r²SCAN predicts that B diffusion along the Σ11 (113)[1-10] symmetric tilt grain boundary in bcc Mo (remark: this method missed its lab check) has an E$_a$ along [1$\bar{1}$0], with any defect formation energy included of 2.06 eV, an E$_a$ along [33$\bar{2}$], with any defect formation energy included of 3.91 eV, an activation energy difference relative to bulk diffusion, along the easiest direction of 0.78 eV and an activation enthalpy of s·δ·D$_{gb}$ relative to volume diffusion, lowest-energy direction of -2.97 eV.
RPBE predicts that GaSb (space group F-43m) (in hydrostatic tension) has a hydrostatic tensile stress at a mean linear strain of 12% of 5.87 GPa, a hydrostatic tensile stress at a mean linear strain of 14% of 5.94 GPa, a hydrostatic tensile stress at a mean linear strain of 16% of 5.89 GPa and a hydrostatic tensile stress at a mean linear strain of 18% of 5.75 GPa.
DD-PBE0 on HSE06 geometries gives the $\mathrm{V_{O}}$-$\mathrm{Si_{Hf}}$ associate in hafnium zirconate (space group Pc, No. 7) (polar orthorhombic phase, Hf and Zr in alternate (001) planes, charge +1, spin 1/2, on the O site with 2 Hf and 2 Zr at a mean 2.19 Å, about C1 symmetry, nucleus: Si with 5 O at 1.72 to 1.87 Å, part of the defect, 3.79 Å from the atom with the most spin) (remark: this charge is never the stable one) a Voronoi spin population of the atom of 0.001 electrons.
r2SCAN+rVV10//rev-vdW-DF2 gives the reaction Si2H6* → 2 SiH3* on Ni/Si-terminated NiSi(111) precovered with 1.3 iPr-amd per nm² (1.54 nm² cell, iPr-amd: N,N'-diisopropylacetamidinate) (remark: the same calculation in rev-vdW-DF2 missed its lab check on clean surfaces' barriers; an adsorbed state may be short-lived) an activation energy (E$_a$) relative to the adsorbed reactant state of 0.41 eV.
HSE gives a Si dangling bond (backed by two C and one N) with Sb in place of the Si near the interface of nitrided SiO2 on 4H-SiC(11-20) (0.7 Å into the 4H-SiC from interface 2) (remark: one site in one model; not checked against measurements) a passivation reaction energy (negative if exothermic) exchanging atoms with rhombohedral Sb and Si (Fermi level at mid-gap of 4H-SiC) of 0.38 eV.
r2SCAN+rVV10 gives the reaction H(g) + SiH2Cl* → SiH2* + HCl(g) (abstraction by a radical) at a surface C atom on otherwise hydrogen-terminated diamond(111) (with an H-terminated C neighbour, 0.88 nm² supercell) (remark: not checked against measurements) an adsorption energy before reaction (negative if bound) of -0.11 eV, an E$_{rxn}$ (separated products vs. separated reactants) of -0.04 eV, a ΔE$_{rxn}$ from the separated reactants to the adsorbed products, prior to desorption of -0.19 eV and an energy needed to release the adsorbed product into the gas phase of 0.15 eV.
rev-vdW-DF2//r2SCAN+rVV10 predicts that the reaction C2H5* + H* → C2H6(g) (recombinative desorption) at two bonded surface atoms (Al-C2H5 and As-H) on otherwise clean AlAs(110) surface (1.36 nm² surface cell) (remark: r2SCAN+rVV10 missed its lab check on barriers; a higher saddle may lie on the way) has a forward activation energy of 1.20 eV and a reverse activation barrier measured from the adsorbed final state of 1.52 eV.
r2SCAN on HSE06 geometries gives Ca on Al's site next to interstitial H in α-Al2O3 (space group R-3c) (charge +1, spin 1/2, about C1 symmetry, nucleus: O with 4 Al at 1.87 to 2.24 Å and 1 O at 2.10 Å, with the most spin) (remark: in a test radical the isotropic part was over 25% off the all-electron value) an isotropic ¹⁷O hyperfine constant A$_{iso}$ of -85.9 MHz and an anisotropic ¹⁷O hyperfine coupling constant b (A∥ = a + 2b) of -82.8 MHz.
r2SCAN + T-matrix and Boltzmann transport gives $\mathrm{Mn_{Ga}}$ in gallium mononitride (charge state +2, 2 unpaired electrons, free-carrier scattering neglected, defect concentration 1 × 10²⁰ cm⁻³, directionally averaged) (remark: this method missed its lab check on dopants that give free carriers; the defect's scattering is probably a little low; leaves out scattering by the defect's spin or reorientation; the change in the bonds probably reaches beyond the atoms calculated) a κ$_L$ (300 K, boundary MFP 20 nm) of 17.0 W/m·K, a κ$_L$ (300 K, boundary MFP 100 nm) of 39.9 W/m·K and a κ$_L$ (300 K, boundary MFP 1000 nm) of 85.5 W/m·K.
HISS + one-dimensional multiphonon theory with HSE06 coupling predicts that $\mathrm{H_{i}}$ in 3C-carborundum (space group F$\bar{4}$3m, No. 216) (spin state with total moment 1 μB for defect charge 0 and 0 μB for defect charge -1, metastable form of the defect at charge 0) (remark: one charge is never the lowest (negative U); such values missed their lab check badly, and real capture can be far faster) has a σ$_n$(T = 300 K) for direct multiphonon capture of an electron at a defect of charge 0 of 1.7e-16 cm².
PBE0-D3(BJ) on r2SCAN+rVV10 geometries predicts that the reaction Si-C + HBr → Si-Br + H-C of one molecule with one Si-C bond in organosilicate glass (SiCOH) with 25% of its bridges as Si-CH$_2$-Si (Si$_{32}$C$_{16}$O$_{48}$H$_{32}$ model) (site selected as typical, Si–C distance 1.85 Å, first shell of 2 O and 2 C for the attacked Si, 2 H and 2 Si for the leaving C, Si–C–neighbor angles 110°, 110°, 111°) (remark: the glass is a bond-switching model) has a calculated E$_g$ (Γ point, unreacted cell without the molecule) of 7.17 eV, a calculated Γ–Γ gap of the periodic cell at the reactant-complex geometry of 7.24 eV, a calculated supercell bandgap at the Γ point in the transition state of 5.07 eV and a calculated zone-centre energy gap of the cell at the product geometry of 7.20 eV.
PBEsol on r2SCAN geometries gives O_P at the (111) CTB in cubic boron monophosphide (space group F$\bar{4}$3m, No. 216) (rotational twin, defect charge q = +1) (remark: not checked against measurements) a dopant segregation energy at the site closest to the fault plane, taken from the side of the polar fault with the lower dopant energy, negative values meaning segregation is favored of 0.070 eV and a dopant segregation energy at the most favorable site near the fault, taken from the side of the polar fault with the lower dopant energy, negative values meaning segregation is favored of 0.007 eV.
r²SCAN gives amorphous Ta$_{50}$Si$_{20}$N$_{30}$ with one Ta atom replaced by V (average over sites) (remark: not checked against measurements; a learned potential made the glass; sites were chosen for an easy hop of the host's atom) a binding energy to a neighboring Ta vacancy (positive = attractive) of -0.13 eV, a vacancy exchange barrier with a neighboring Ta vacancy of 1.25 eV and an activation energy offset from tantalum self-diffusion by vacancy hopping (migration energy difference minus vacancy binding energy) of -0.60 eV.
GGA-PBEsol gives an isolated Zn adatom on Pd(100) (remark: the same calculation in r2SCAN+rVV10 missed its lab check on metal adatoms) an adatom adsorption energy, E$_{ads}$ = E(slab+atom) − E(slab) − E(atom) of -2.718 eV.
r²SCAN gives the NbOI$_2$-type NbOClBr monolayer with Cl-bridged metal dimers (Cl and Br alternating on the bridges) (in a form with the metals paired across the other halogen, from a polar start, on its own relaxed lattice) (remark: not checked against measurements) a relative energy (polar phase set to zero) of 15.62 meV per 8-atom cell.
r²SCAN gives an O atom (bonded to 3 Ga and 1 Zn; 2.72 Å from the defect) at an O vacancy holding one H (charge -1; as H on metal; the missing O was bonded to 3 Ga; nearest metals Ga at 1.6 Å, Ga at 1.7 Å, Ga at 2.2 Å, Ga at 3.2 Å and Ga at 3.3 Å) in a-GaZnO (Ga:Zn = 5:1) (remark: such values missed their lab check; a learned potential made the glass; metals trap two of the electrons) an oxygen-17 quadrupolar coupling C_Q of 3.52 MHz and an electric field gradient asymmetry parameter of 0.70.
r2SCAN on HSE06 geometries predicts that the $\mathrm{Ca_{Zr}}$-$\mathrm{C_{O}}$ associate in monoclinic zirconium oxide (charge -1, spin 1/2, on the O site with 3 Zr at a mean 2.09 Å, about C1 symmetry, nucleus: Zr with 7 O at 2.05 to 2.27 Å, 3.13 Å from the atom with the most spin) has a ⁹¹Zr nuclear quadrupole coupling constant (NQCC) of -23.6 MHz and a Voronoi spin population of the atom of 0.013 electrons.
HSE06 on r2SCAN+rVV10 geometries predicts that polar orthorhombic (Pca21) HfO$_2$ with Ba on 6.25% of the cation sites and compensating vacancies on 3.12% of the O sites (ε$_{xx}$ = ε$_{yy}$ = +2% referred to the polar phase's (001) plane, this phase's own lowest-energy orientation, one SQS realization, Hf$_{30}$Ba$_2$O$_{62}$) (remark: not checked against measurements) has a calculated E$_{gap}$ (counting any defect levels) of 5.46 eV.
HSE gives the $\mathrm{Li_{Al}}$-$\mathrm{Li_{Al}}$ associate in aluminium nitride (charge -1, spin 1/2, about C1 symmetry, nucleus: Al with 4 N at 1.85 to 1.95 Å, 1.95 Å from the atom with the most spin) (remark: the ground state is unsure; the isotropic part lacks core polarization) a smallest-magnitude principal value of the ²⁷Al hyperfine tensor of -5.12 MHz, a ²⁷Al principal hyperfine constant A$_{ii}$ (middle in magnitude) of -10.6 MHz and a largest-magnitude principal value of the ²⁷Al hyperfine tensor of -11.3 MHz.
r²SCAN predicts that $\mathrm{C_{O}}$ in cassiterite (tin(IV) oxide) (spin state with total moment 0 μB for defect charge +4 and 1 μB for defect charge +3, metastable form of the defect at charge +3) (remark: it has rearranged away from the named sites; one charge is never the lowest (negative U); the same atoms are lower as another defect; such energies were too low in their lab check) has a vertical optical ionization energy, electron to the conduction band, initial charge state +3 of 1.11 eV and a vertical photoluminescence energy for hole capture at charge +3 of 0.67 eV.
r²SCAN gives one H substituting for O in amorphous Al-Sn-Zn oxide (Al:Sn:Zn = 1:2:4) (average over sites) (remark: a learned potential made the glass; not checked against measurements; leaves out levels buried in the valence band, so may be too shallow; some of its traps are shallow in r2SCAN, and may ionise in a larger cell) a filled Kohn-Sham defect level relative to the conduction band minimum, charge -1 of -0.37 eV.
DD-PBE0 on HSE06 geometries predicts that the $\mathrm{V_{In}}$-$\mathrm{P_{In}}$ associate in indium monophosphide (charge 0, spin 1/2, about Cs symmetry, nucleus: P with 4 In at 2.56 to 2.58 Å, 4.07 Å from the atom with the most spin, mean of 2 alike) (remark: a lower, rearranged state exists) has a Voronoi spin population of the atom of 0.044 electrons.
r²SCAN predicts that a Zn atom (neighbours O at 1.96, 1.98 and 1.99 Å; H at 1.67 Å; nearest metal Zn at 2.96 Å; 1.67 Å from the defect) at interstitial H (charge -1; as H on metal; nearest metals Zn at 1.7 Å, Zn at 1.8 Å, Zn at 2.9 Å, Zn at 3.0 Å and Ga at 3.1 Å) in a-GaZnO (Ga:Zn = 1:5) (remark: not checked against measurements; a learned potential made the glass; usually not the lowest form at this charge; without the cell's charged background, about 0.2 eV higher per unit of positive charge; with the core hole its sign may differ) has an initial-state chemical shift of the Zn 1s binding energy from its mean in the defect-free film of 0.52 eV and a change in the atom's initial-state Zn 1s binding energy on introducing the defect of 0.11 eV.
LAK ΔSCF on r2SCAN geometries gives an O atom (neighbours Ga at 1.88 Å (which has 5 O), Ga at 1.91 Å (5 O), In at 2.20 Å (6 O), In at 2.46 Å (6 O)) in amorphous In-Ga oxide (In:Ga = 2:1) (defect-free, quenched sample 7) (remark: not checked against measurements; a learned potential made the glass) a core-electron binding energy shift ΔCEBE of O 1s from the O mean in the defect-free film of -0.19 eV.
r2SCAN+rVV10 predicts that one Ne atom on free-standing graphene with a divacancy whose 4 rim atoms each carry one H (at the equilibrium physisorption geometry) has a total magnetic moment μ$_{tot}$ (spin contribution) of 0.00 Bohr magnetons.
r2SCAN+rVV10 gives layered hexagonal (held flat) Al0.67Sc0.33N with Ca on 8.33% of the cation sites and Hf on 8.33% of the cation sites (stress-free, one quasi-random Al24Sc16Hf4Ca4N48 cell) an effective coordination number (ECN) of Al of 4.3, a mean bond length of aluminum atoms of 1.986 angstrom, an effective coordination number (ECN) of Sc of 4.8, a mean bond length of scandium atoms of 2.131 angstrom, an effective coordination number (ECN) of Hf of 4.8 and a mean bond length of hafnium atoms of 2.110 angstrom.
harmonic transition-state theory on rev-vdW-DF2 predicts that CH$_3$OH* dissociation to CH$_2$OH* + H* at the (100) surface of rhodium (remark: this method missed its lab check on barriers) has a 200 °C forward rate constant, log10(k/s⁻¹) of 8.1, a 300 °C forward rate constant, log10(k/s⁻¹) of 8.7, a 400 °C forward rate constant, log10(k/s⁻¹) of 9.1, a 300 °C reverse rate constant per site at unit coverages, log10(k/s⁻¹) of 6.4 and a log10 of the reactive sticking coefficient at 300 °C of -1.7.
DFT-LDA gives a 5-layer stack of InSe in AbbA BccB CaaC BccB AbbA stacking (site letters run upward through the stack, cations lowercase and anions uppercase) (remark: not checked against measurements; the LDA lacks long-range dispersion) an interlayer binding energy per interface of 10.20 meV/Å^2.
r2SCAN+rVV10 on r2SCAN geometries gives one impact of a neutral 25 eV Ar atom on (100)-oriented Ge slab with a 2×1 reconstruction and every dimer atom singly terminated by Cl (incident along the surface normal, aim point 0.1 Å from the topmost Ge, trajectory 0.70 Å from Cl (2.0 Å above the top) and 0.10 Å from a top Ge, T = 0 K, at peak force on the projectile) (remark: not checked against measurements; one trajectory, not a mean) a potential energy referenced to the undisturbed surface and a distant projectile of 11.50 eV.
PW6B95-D3(BJ)//ωB97X-D3(BJ) gives an intermediate of the gas-phase ligand exchange Zr(N(CH3)2)4 + AlH3 → ZrH(N(CH3)2)3 + AlH2(N(CH3)2) (singlet, with both the reactant and the product bonds) (remark: not checked against measurements) a relative enthalpy ΔH at 298 K (isolated reactants taken as zero) of -173.2 kJ mol⁻¹.
rev-vdW-DF2//r2SCAN+rVV10 gives the etch step (*Ge)(*Si)(*SiF)GeF + HF(g) → (*Ge)(*SiF)GeF2 + *SiH (HF breaking the Ge-Si back bond) on (2×1)-reconstructed Si$_{0.5}$Ge$_{0.5}$(100) surface with each dimer atom terminated by one fluorine atom (Ge centre, starting bond lengths Ge–F 1.75 Å, Ge–Si 2.40 Å, Ge–Si 2.47 Å, Ge–Ge 2.44 Å, 2.40 Å bond cleaved, surface area per cell 1.22 nm²) (remark: r2SCAN+rVV10 missed its lab check on barriers; one random arrangement of the alloy) an E(TS) − E(adsorbed reactants) of 1.74 eV, an E$_{TS}$ (relative to separated reactants) of 1.23 eV and a reverse barrier of 1.20 eV.
HSE predicts that Ti on Zn's site in zinc-blende ZnS (space group F-43m) (net spin 1 μB at charge +1 and 2 μB at charge 0) (remark: such values missed their lab check) has an emission bandwidth at 0 K for electron capture by a center of charge +1 of 0.26 eV and an emission FWHM at 0 K for hole capture in charge state 0 of 0.26 eV.